Simulation summary

We ran PBEsol on HSE06 geometries on Bi on the In site (Bi_In) in c-In2O3 (charge +1, spin 1/2, on the In site with 6 O at a mean 2.19 Å, about C2 symmetry, nucleus: In with 6 O at 2.11 to 2.26 Å, 3.44 Å from the atom with the most spin, mean of 2 alike) and found that its e²Qq/h of ¹¹⁵In is 150 MHz and its Voronoi spin population of the atom is 0.000 electrons.